Q: What does RPBE give for ReSTe (F-43m) (remark: doubtful: it includes the strain energy of another functional's geometry)?
A: The ΔH_f is -0.27 eV/atom.

Task: estimate the DFT (PBE) result for SnSiO4 (Cmmm) (remark: doubtful: it includes the strain energy of another functional's geometry).
Answer: ΔH_f -1.99 eV/atom

Q: What does DFT (PBEsol) give for Sr2CuO4 (I4/mmm)?
A: The ΔH_f is -1.91 eV/atom.

Task: estimate the DFT (PBEsol) result for GaAlNAs (P3m1).
Answer: ΔH_f -0.36 eV/atom

Task: estimate the DFT-LDA result for Ge2Bi3SbTe8 (Pm) (remark: doubtful: it includes the strain energy of another functional's geometry).
Answer: ΔH_f -0.13 eV/atom

Q: What does rev-vdW-DF2 give for Hf2TiC3 (I4/mmm) (remark: doubtful: it includes the strain energy of another functional's geometry)?
A: The ΔH_f is -0.98 eV/atom.

Q: What does r2SCAN meta-GGA give for Nb2WCN2 (Amm2)?
A: The ΔH_f is -0.76 eV/atom.

Task: estimate the SevenNet-l3i5 (machine-learned potential) result for KHInBP2O9 (P-1).
Answer: ΔH_f -2.12 eV/atom

Q: What does PET-OMAD-S+D3(BJ) (machine-learned potential) give for a sheet of Hf2Zr2S5Se3 (Cm) (1 layer)?
A: The ΔH_f is -1.40 eV/atom.

Task: estimate the DFT (PBEsol) result for MgCd3O4 (P-43m).
Answer: ΔH_f -1.43 eV/atom

Task: estimate the DFT (PBE) result for rock-salt LaSe (Fm-3m).
Answer: ΔH_f -2.00 eV/atom
In the lab, it shows a formation enthalpy of -398.5 kJ/mol (298 K).

Task: estimate the MACE-MPA-0 (machine-learned potential) result for NbTaTi2O8 (C2/m).
Answer: ΔH_f -2.96 eV/atom

Q: What does vdW-DF-cx give for SnGeS2Se2 (Pm) (remark: doubtful: it includes the strain energy of another functional's geometry)?
A: The ΔH_f is -0.32 eV/atom.

Task: estimate the MACE-MPA-0 (machine-learned potential) result for Ti4Al3Si5 (Cm).
Answer: ΔH_f -0.49 eV/atom

Q: What does MACE-MPA-0+D3(BJ) (machine-learned potential) give for HfGeSi2O8 (I-4m2)?
A: The ΔH_f is -2.73 eV/atom.

Task: estimate the DFT (PBE) result for SiGe5C4 (Cm).
Answer: ΔH_f 0.77 eV/atom

Q: What does DFT-LDA give for PbSiO3 (Cm)?
A: The ΔH_f is -2.13 eV/atom.
In experiments on PbSiO3 (alamosite, P2/c), the formation enthalpy is -273.83 kcal/mol.

Task: estimate the DFT (PBE) result for Mo3WSe2Te6 (Pmm2) (remark: doubtful: it includes the strain energy of another functional's geometry).
Answer: ΔH_f -0.24 eV/atom

Q: What does DFT (PBE) give for TiNbGe2Si2 (C2) (remark: doubtful: it includes the strain energy of another functional's geometry)?
A: The ΔH_f is -0.43 eV/atom.

Task: estimate the r2SCAN meta-GGA result for CaMgRh4O8 (F-43m) (remark: doubtful: it includes the strain energy of another functional's geometry).
Answer: ΔH_f -1.46 eV/atom

Q: What does PET-MAD-S 1.6 (machine-learned potential) give for RuTeSe (Pmn21)?
A: The ΔH_f is -0.45 eV/atom.

Task: estimate the r2SCAN meta-GGA result for Cs2AgSbCl6 double perovskite.
Answer: ΔH_f -1.53 eV/atom

Task: estimate the PET-MAD-S 1.6 (machine-learned potential) result for In2GaPAs2 (Cm).
Answer: ΔH_f -0.40 eV/atom

Q: What does DFT (PBEsol) give for Al2BP3 (I-4m2)?
A: The ΔH_f is -0.31 eV/atom.